* gas-phase negative ion formation via e⁻ + SnBrI₂ → SnI₂ + Br⁻: CCSD(T)//ωB97X-D3(BJ) (remark: not checked against measurements) thermochemical reaction threshold ΔE(0 K) -1.72 eV
* bare Cu₂O(111) surface, ordered monolayer of the thiol C4H10S (R-SH → RS* + H*, R = butyl, H* on a surface anion), Γ = 3.23 molecules nm⁻², 1/cell: rev-vdW-DF2 (remark: a non-stoichiometric surface may be more stable; includes a rearrangement of the surface) n(gauche) for the tail bonds 0 per cell, average number of bonds formed with the substrate 2 per molecule, average adsorbate–substrate bond length d(S–Cu) 2.19 Å